First-principles data

indium vacancy near the a-HfO2/a-In2O3 interface, 3.0 Å into the amorphous In2O3 from interface 1 by DFT (r2SCAN) (remark: one site in one model; the glass itself may hold the carrier; includes a wider rearrangement of the stack; the same calculation in HSE06 missed its lab check) -> transition level above valence band of amorphous In2O3 (+3/+1) 0.12 eV, transition level above valence band of amorphous In2O3 (+1/-1) 0.72 eV